Computed values

When cubic TiVRe2 in Fm-3m, #225 is calculated with DFT-PBEsol, the shear modulus is 124 GPa and the Young's modulus is 324 GPa. When tetragonal Cu2ZnO3 in I-4m2, #119 is calculated with r2SCAN+U, the shear modulus is 26 GPa and the Young's modulus is 74 GPa. When trigonal LiAg3Ti2Se6 in P31m, #157 is calculated with r2SCAN+rVV10, the shear modulus is 11 GPa and the Young's modulus is 32 GPa. When CsMo3O9 in P6/mmm is calculated with r2SCAN+rVV10, the shear modulus is 111 GPa and the Young's modulus is 278 GPa. We ran DFT (r2SCAN) on orthorhombic CoNi2Ga2Ge in P212121, #19 and found that its shear modulus is 81 GPa and its Young's modulus is 208 GPa. When triclinic Sn2GeRuS4 in P1, #1 is calculated with DFT (r2SCAN), the shear modulus is 41 GPa and the Young's modulus is 103 GPa. When orthorhombic CdZn3Sb2Te3 in P2221, #17 is calculated with r2SCAN+rVV10, the shear modulus is 20 GPa and the Young's modulus is 52 GPa. When Cs2CeO3 in Cmc21 is calculated with DFT (r2SCAN), the shear modulus is 14 GPa and the Young's modulus is 37 GPa. When orthorhombic KSrBi in Pnma, #62 is calculated with r2SCAN+rVV10, the shear modulus is 10 GPa and the Young's modulus is 26 GPa. When cubic ZrO (zirconium monoxide) in Pm-3m, #221 is calculated with DFT (r2SCAN), the shear modulus is 22 GPa and the Young's modulus is 63 GPa. When MgV2N3 in P63/mcm is calculated with DFT (r2SCAN), the shear modulus is 199 GPa and the Young's modulus is 478 GPa. We ran DFT (r2SCAN) on ThRu4B4 in I41/acd and found that its shear modulus is 142 GPa and its Young's modulus is 360 GPa. When rhombohedral Ga3Ir4As3Se6 in R-3, #148 is calculated with r2SCAN+rVV10, the shear modulus is 73 GPa and the Young's modulus is 183 GPa. We ran DFT (r2SCAN) on rhombohedral Th2Ni2InBi in R3m, #160 and found that its shear modulus is 47 GPa and its Young's modulus is 121 GPa. When rhombohedral MgAl3ZrN5 in R3m, #160 is calculated with DFT (r2SCAN), the shear modulus is 116 GPa and the Young's modulus is 290 GPa. We ran DFT-PBEsol on CuNb3O8 in P-1 and found that its shear modulus is 46 GPa and its Young's modulus is 127 GPa.